First-principles data

DD-PBE0 on HSE06 geometries run on 4H-carborundum, interstitial Ta, 4H polytype, charge 0, spin 1/2, about C3v symmetry, nucleus: Ta with 6 C at 2.19 to 2.36 Å and 6 Si at 2.25 to 2.48 Å, part of the defect and with the most spin (remark: transition-metal guests' couplings missed their lab check; the orbital term is left out, and may be large; the isotropic part lacks core polarization) finished: tantalum-181 axial hyperfine constant (A∥ − a)/2 = 30.0 MHz